{"compound": "BH3 coadsorbed with acac on Ir(111) (acac preadsorbed at 1.9 nm⁻²)", "system": "1.61 nm² cell, acac: acetylacetonate", "method": "rev-vdW-DF2", "remark": "this method missed its lab check on clean surfaces; the clean surface's cell may differ in width", "change in adsorption energy from the clean surface (positive if weaker) [eV]": 0.12}
{"compound": "parallel bilayer of CdBr2 with its upper layer shifted 7/12 of the cell's long diagonal from AbC CaB stacking", "system": "AbC AbC at 1/3, with sites lettered bottom first and anions capitalized", "method": "r2SCAN+rVV10", "remark": "not checked against measurements", "energy relative to AbC AbC stacking [meV per unit cell]": 7.54, "interlayer spacing between the facing atomic planes [Å]": 3.264}
{"compound": "gaseous Ga(OEt)3", "system": "name: triethoxogallium", "method": "binary-encounter-Bethe (BEB) theory on G0W0 levels//ωB97X-D3(BJ)", "remark": "this method missed its lab check", "peak total electron-impact ionization cross section [Å²]": 25.6}
{"compound": "diamond cubic Si", "space_group": "Fd-3m", "system": "Mn on Si's site, charge +1, 2 unpaired electrons, no free-carrier scattering, 1e20 defects/cm³", "method": "PBEsol (partly with r2SCAN force constants) + T-matrix and Boltzmann transport", "remark": "the same calculation in r2SCAN missed its lab check on dopants that give free carriers; leaves out scattering by the defect's spin or reorientation; from a small supercell, whose images affect the defect strongly; sensitive to a small gap between the defect's levels", "mean phonon-defect scattering rate from the mass change alone (1 THz) [ns⁻¹]": 0.032, "mean phonon-defect scattering rate from the mass change alone (1.5 THz) [ns⁻¹]": 0.19, "mean phonon-defect scattering rate from the mass change alone (2 THz) [ns⁻¹]": 0.79, "mean phonon-defect scattering rate from the mass change alone (3 THz) [ns⁻¹]": 18, "mean phonon-defect scattering rate from the mass change alone (4 THz) [ns⁻¹]": 34, "mean phonon-defect scattering rate from the mass change alone (6 THz) [ns⁻¹]": 20}